Ca$_{2}$ZnN$_{2}$ (I4/mmm, tetragonal), ion: Li, by: interstitial, directions: 1; r2SCAN (on a learned potential's structures, which DFT didn't relax again where its forces were small, with any size correction from that potential's own relaxations); migration energy E$_{m}$ of Li_i along the easiest route 0.636 eV
Hf$_{3}$SnO$_{8}$ (P2, monoclinic); r2SCAN+rVV10; atomic volume 12.1 Å³ per atom
ordered Mg$_{0.2}$Hg$_{0.8}$Te (P3m1, trigonal); r2SCAN+rVV10; modulus of rigidity 13 GPa; Young's modulus (Y) 34 GPa
K$_{2}$Ag$_{2}$Zn$_{15}$ (R-3m, rhombohedral); r²SCAN; calculated density 6.56 g/cm^3; formation energy with respect to competing phases 80 meV atom⁻¹; cohesion energy 1.57 eV/atom; electronic DOS g(E$_{F}$) 0.28 per eV per atom
Cd$_{3}$TeS$_{2}$ (110) surface (Cmc2$_{1}$, orthorhombic); r²SCAN; surface energy per unit area 0.32 J m-2
CdSb2O6 (P-31m); r2SCAN, at 300 K with vibrations; mean atomic volume at T = 300 K (r²SCAN, lattice vibrations included) 12.99 Å³ per atom
MgPdSn (F-43m); r²SCAN; formation energy E$_{f}$ of the most favorable swap defect between two different elements 0.69 eV
Fe$_{7}$Ni$_{5}$ (P4/mmm, tetragonal); r²SCAN; atomic volume 11.3 Å³ per atom
Y$_{3}$Zr$_{2}$Sb$_{3}$ (P6$_{3}$/mcm, hexagonal); r2SCAN+rVV10; computed band gap E$_{g}$ 0.00 eV
TiTaN$_{3}$ (Pnma, orthorhombic); HSE; computed band gap E$_{g}$ 0.54 eV
VSe5 (P-1); r2SCAN+rVV10; atomic volume 23.9 Å³ per atom
half-Heusler TiPtGe; HSE; computed smallest direct gap 2.55 eV
Hf$_{3}$Te (110) surface (I-4, tetragonal); r²SCAN; surface energy per unit area 0.80 J m-2
Cu$_{2}$InAlSe$_{4}$ (I-4, tetragonal); HSEsol; atomic volume 22.6 Å³ per atom
LiAg40Au15 (P1); r²SCAN; bulk modulus B$_{0}$ 112 GPa
BiSb$_{3}$S$_{6}$ (P2$_{1}$/m, monoclinic), gap: HSE06, wavelength: 589, thickness: 500; an independent-particle absorption spectrum with spin-orbit coupling (r2SCAN, with HSE06's shift); computed absorption onset offset E$_{onset}$ − E$_{g}$ including SOC 0.26 eV; refractive index n at 589 nm (with SOC) 4.38; birefringence at 589 nm with SOC 0.956